Ti3CuGa3 in #12 by DFT-r2SCAN => density of states at the Fermi energy 0.52 per eV per atom
Zr2CoGa3 in #194 by DFT-r2SCAN => density of states at the Fermi energy 0.40 per eV per atom
Ca2Cu5Au12 in #166 by DFT-r2SCAN => density of states at the Fermi energy 0.30 per eV per atom
Sc6Se2S in P21/c by DFT-r2SCAN => density of states at the Fermi energy 0.69 per eV per atom
TiCu2 in Cmcm by DFT-r2SCAN => density of states at the Fermi energy 0.30 per eV per atom
CuNi5Te8 in #216 by DFT-r2SCAN => density of states at the Fermi energy 0.59 per eV per atom
Y2RuCu in #123 by DFT-r2SCAN => density of states at the Fermi energy 0.67 per eV per atom
Tl2PbV3F12 in #12 by r²SCAN+U => density of states at the Fermi energy 0.19 per eV per atom
Pd7Cu in #225 by DFT-r2SCAN => density of states at the Fermi energy 1.20 per eV per atom
Ru2Ir in Cmcm by DFT-r2SCAN => density of states at the Fermi energy 0.78 per eV per atom
Ag11In9 in P2/m by DFT-r2SCAN => density of states at the Fermi energy 0.26 per eV per atom
HfPd2Zn3 in #99 by DFT-r2SCAN => density of states at the Fermi energy 0.44 per eV per atom
Ca2Ir2Si2C in #12 by DFT-r2SCAN => density of states at the Fermi energy 0.50 per eV per atom
CaPd3B in Cmcm by DFT-r2SCAN => density of states at the Fermi energy 0.49 per eV per atom
YV6Sn4Ge2 in #191 by DFT-r2SCAN => density of states at the Fermi energy 0.46 per eV per atom
Ag2Au5Zn4 in #2 by DFT-r2SCAN => density of states at the Fermi energy 0.26 per eV per atom
CaNiSn in #12 by DFT-r2SCAN => density of states at the Fermi energy 0.55 per eV per atom
La2RuZn in #11 by DFT-r2SCAN => density of states at the Fermi energy 0.76 per eV per atom
LaYSe2 in #160 by r²SCAN+rVV10 => density of states at the Fermi energy 0.26 per eV per atom
Sc5Mn2C7 in #65 by DFT-r2SCAN => density of states at the Fermi energy 0.21 per eV per atom
Hf5O2 in C2/c by DFT-r2SCAN => density of states at the Fermi energy 0.26 per eV per atom
MnNi4Al3 in R-3m by DFT-r2SCAN => density of states at the Fermi energy 0.55 per eV per atom
Ba3Cu2Al9 in Immm by DFT-r2SCAN => density of states at the Fermi energy 0.27 per eV per atom
Ir2CrGe in #139 by DFT-r2SCAN => density of states at the Fermi energy 0.28 per eV per atom